{"formula": "monoclinic hafnium dioxide", "sg": "P21/c", "case": "Va_O–W_Hf complex, charge -1, spin 3/2, on the O site with 3 Hf at a mean 2.08 Å, about C1 symmetry, nucleus: Hf with 7 O at 2.05 to 2.25 Å, 3.31 Å from the atom with the most spin", "xc": "HSE06 hybrid DFT", "remark": "hardly checked against measurements for such a metal; the isotropic part lacks core polarization", "isotropic component of the ¹⁷⁷Hf hyperfine tensor [MHz]": 5.15, "¹⁷⁷Hf anisotropic hyperfine parameter b (A∥ = a + 2b) [MHz]": -0.15}